Simulation summary

r2SCAN gives Au2GaYZn [No. 119] (remark: elastically unstable) a C11 of 106 GPa, a C12 of 109 GPa, a C13 of 93.3 GPa, a C33 of 161 GPa, a C44 of 38.0 GPa and a C66 of 40.5 GPa.
r2SCAN gives Ba2Zn3GaGe4 [P-4m2] a C11 of 92.0 GPa, a C12 of 51.2 GPa, a C13 of 36.7 GPa, a C33 of 104 GPa, a C44 of 52.6 GPa and a C66 of 38.8 GPa.
r2SCAN predicts that ordered Mg0.8Zn0.2O [No. 12] has a C44 of 133 GPa, a C55 of 120 GPa, a C66 of 99.6 GPa, a C15 of 9.2 GPa, a C25 of 18.4 GPa and a C35 of -27.2 GPa.
r2SCAN gives Cl18HLi6Zr6 [No. 1] a C24 of -0.7 GPa, a C25 of 3.2 GPa, a C26 of -0.8 GPa, a C34 of 0.5 GPa, a C35 of -3.2 GPa and a C36 of 0.5 GPa.
r2SCAN predicts that LaRh5Si2 [No. 71] has a C11 of 242 GPa, a C12 of 137 GPa, a C13 of 130 GPa, a C22 of 298 GPa, a C23 of 151 GPa and a C33 of 246 GPa.
r2SCAN predicts that Al6IrPd5 [No. 71] has a C44 of 96.7 GPa, a C55 of 14.0 GPa and a C66 of 95.3 GPa.
r2SCAN gives H8IrO8Sr2 [No. 14] a C11 of 100 GPa, a C12 of 39.7 GPa, a C13 of 39.1 GPa, a C22 of 99.2 GPa, a C23 of 43.7 GPa and a C33 of 99.9 GPa.
r2SCAN+rVV10 gives C18H12CuN6S4 [No. 2] a C45 of -3.0 GPa, a C46 of -2.9 GPa and a C56 of 0.8 GPa.
r2SCAN gives Ca2NiPdZn [No. 44] a C11 of 119 GPa, a C12 of 39.0 GPa, a C13 of 67.0 GPa, a C22 of 96.8 GPa, a C23 of 37.0 GPa and a C33 of 112 GPa.
r2SCAN gives SrZrO3 [R-3] a C11 of 237 GPa, a C12 of 123 GPa, a C13 of 72.0 GPa, a C33 of 159 GPa, a C44 of 48.5 GPa and a C14 of 7.7 GPa.
r2SCAN predicts that BeSe2Zn [No. 33] has a C11 of 128 GPa, a C12 of 48.8 GPa, a C13 of 33.5 GPa, a C22 of 131 GPa, a C23 of 35.0 GPa and a C33 of 153 GPa.
r2SCAN+rVV10 gives AsBaCsS4 [No. 62] a C11 of 32.8 GPa, a C12 of 9.6 GPa, a C13 of 25.4 GPa, a C22 of 54.6 GPa, a C23 of 13.4 GPa and a C33 of 40.6 GPa.
r2SCAN+U gives Fe4Mn3O24V6 [No. 2] a C11 of 212 GPa, a C12 of 71.8 GPa, a C13 of 71.2 GPa, a C22 of 155 GPa, a C23 of 67.4 GPa and a C33 of 136 GPa.
r2SCAN gives Al3EuO8Pb2 [No. 224] a C11 of 146 GPa, a C12 of 81.7 GPa and a C44 of 64.4 GPa.
r2SCAN+U gives NiO16P4V3 [No. 6] a C11 of 139 GPa, a C12 of 10.7 GPa, a C13 of 59.1 GPa, a C22 of 165 GPa, a C23 of 3.5 GPa and a C33 of 168 GPa.
r2SCAN predicts that C3Nb2Sc [No. 62] has a C44 of 186 GPa, a C55 of 230 GPa and a C66 of 186 GPa.